Calculated properties

| compound | symmetry | system | method | result | experiment |
|---|---|---|---|---|---|
| Hg1 Mg1 S2 | Cm | - | PBE | hole mass (harmonic mean over directions) 0.470 m_e | - |
| N1 Zr1 | P6$_3$/mmc | +1% uniaxial strain along [0001], other dimensions held | LDA | calculated band gap 0.0 eV | unstrained N1 Zr1 (phase not stated): band gap = 0 eV (metallic, no gap) |